DFT results

Task: estimate the PBEsol result for LaAgGa6 [#123] (remark: without LO-TO splitting).
Answer: maximum zone-center phonon frequency (no LO-TO splitting) 253 cm-1

Task: estimate the r2SCAN+D3(BJ) result for ZrSnSe4 [P2/m] (remark: without LO-TO splitting).
Answer: maximum zone-center phonon frequency (no LO-TO splitting) 252 cm-1

Q: What does MACE-MPA-0 (machine-learned potential) give for Ba2Cd2As2O [I4/mmm] (on the lattice of Ba2Mg2As2O) (remark: without LO-TO splitting)?
A: The maximum zone-center phonon frequency (no LO-TO splitting) is 451 cm-1.

Q: What does PBEsol give for CaZnCN [#129] (remark: without LO-TO splitting)?
A: The maximum zone-center phonon frequency (no LO-TO splitting) is 1254 cm-1.